Calculated properties

## adsorbed manganese cluster of 2 atoms on clean monoclinic HfO$_{2}$($\bar{1}$11), most stable structure located, not reacted with the substrate
r2SCAN+rVV10 results
remark: this method missed its lab check
cohesive energy per atom of the adsorbed cluster, including its bonding to the surface, vs. free atoms (positive = bound): 1.82 eV